Compound	Symmetry	Case	Method	Conduction band minimum below the vacuum level [eV]
Al₂NP (112̄0) surface	R3m, no. 160	6.9 Å film	PW91	3.8